Computed values

## gaseous MnS⁺, quintet, cation of: manganese monosulfide
r2SCAN-D4//ωB97X-D3(BJ) results
electronic energy of the septet relative to the quintet: 0.38 eV

## reaction RuO(Cp)* → Ru(Cp)* + O* on Ru(0001)
rev-vdW-DF2 results
Ru-O distance in the transition state (breaking bond): 2.60 Å
magnitude of the transition state's imaginary frequency (rigid slab): 86 cm-1
net Bader charge on the adsorbate in the transition state: -0.57 e
zero-point correction to the forward barrier: -0.02 eV